Task: estimate the r2SCAN+rVV10 result for tricarbonyl(trimethylenemethane)ruthenium adsorbed on a full inhibitor layer of 1-octanethiol (bound by OctSH → C8H17S* + ½ H2; 5.6 per nm²) on bare TiN(100) (1.78 nm² cell) (remark: not checked against measurements).
Answer: molecular E_ads, negative for exothermic adsorption -0.31 eV

Q: What does optB88-vdW//r2SCAN+rVV10 give for the reaction Cl* + Hf(NEtMe)4 → NEtMe* + HfCl(NEtMe)3 (Hf(NEtMe)4 = tetrakis(ethylmethylamido)hafnium) on low-cristobalite SiO2(101) carrying 4.9 surface-bound Cl per nm² (1.63 nm² of surface per supercell) (remark: r2SCAN+rVV10 missed its lab check on barriers; a lower path may exist)?
A: The barrier height measured from the adsorbed state is 0.92 eV and the apparent barrier (transition state vs. separated reactants) is -0.06 eV.

Q: What does r2SCAN+rVV10 give for the reaction Ru(EtCp)2 → Ru(EtCp)* + EtCp* (Ru(EtCp)2 = bis(ethylcyclopentadienyl)ruthenium) on clean Cu(100) surface (1.01 nm² of surface per supercell) (remark: not checked against measurements)?
A: The ΔE_rxn (separated reactants → adsorbed products, surface annealed) is -1.81 eV.

Q: What does HSE06-D3(BJ)//r2SCAN+rVV10 give for the reaction O-[C4H12NSi]* + Hf(OiPr)4 → O-Hf(OiPr)3* + [C4H12NSi]OiPr (Hf(OiPr)4 = tetraisopropoxohafnium) at a full inhibitor layer of bis(dimethylamino)dimethylsilane (bound by SiMe2(NMe2)2 + H* → SiC4H12N* + C2H7N; 1.7 per nm²) on amorphous HfO2 with 6.7 OH per nm² (1.19 nm² cell) (remark: not checked against measurements; one patch of a glass that a learned potential made)?
A: The apparent barrier (transition state vs. separated reactants) is 1.06 eV, the final-state energy with products adsorbed, relative to reactants at infinite separation is -0.91 eV and the net reaction energy with reactants and products at infinite separation is -0.32 eV.